Simulation summary

Q: What does LAK ΔSCF on r²SCAN geometries give for a Zn atom (neighbours O at 1.85, 1.91, 1.96 and 2.16 Å; nearest metal Zn at 2.75 Å; 2.4 Å from the defect) at an O vacancy (charge +2; the missing O was bonded to 1 In, 1 Ga and 1 Zn; nearest metals In at 2.1 Å, Ga at 2.3 Å, Zn at 2.4 Å, In at 3.0 Å and In at 3.4 Å) in InGaZnO4 (amorphous) (remark: not checked against measurements; a learned potential made the glass; without the cell's charged background, about 0.2 eV higher per unit of positive charge)?
A: The Zn 2p chemical shift in binding energy, referenced to the average of all Zn sites in the defect-free film is 0.08 eV.